DFT results

When an In atom (bonded to 5 O; 3.63 Å from the defect) at an O vacancy holding one H (charge -1; as H on metal; the missing O was bonded to 3 In; nearest metals In at 2.0 Å, In at 2.6 Å, In at 2.9 Å, Zn at 3.1 Å and In at 3.6 Å) in low-density a-InGaZnO4 (ρ = 4.75 g/cm³) is calculated with LAK on r²SCAN geometries (remark: such values missed their lab check, which had only other elements; a learned potential made the glass; metals trap two of the electrons, and in HSE06 such forms are almost never as stable as charge +1), the ¹¹⁵In nuclear quadrupole coupling constant (C_Q) is 337 MHz.